Calculated properties

| compound | system | method | remark | initial-state chemical shift of the O 1s binding energy from its mean in the defect-free film [eV] | defect-induced initial-state shift in the O 1s binding energy of the same atom [eV] |
|---|---|---|---|---|---|
| low-density amorphous InGaZnO4 (4.75 g/cm³) | O atom (bonded to 2 In, 1 Ga and 1 Zn; 3.30 Å from the defect) at an O vacancy (charge +2; the missing O was bonded to 1 In and 2 Ga; nearest metals In at 2.0 Å, Ga at 2.7 Å, Ga at 3.0 Å, Ga at 3.2 Å and Ga at 3.7 Å) | r2SCAN | not checked against measurements; a learned potential made the glass; includes a lasting rearrangement of the glass; without the cell's charged background, about 0.2 eV higher per unit of positive charge; with the core hole its sign may differ | 0.23 | -0.26 |